| formula | functional | remark | dissociation energy at 0 K [eV] |
|---|---|---|---|
| the gas-phase dissociation In(OMe)2⁺ → In(OMe)⁺ + OCH3 | ωB97M-V//ωB97X-D3(BJ) | not checked against measurements | 1.89 |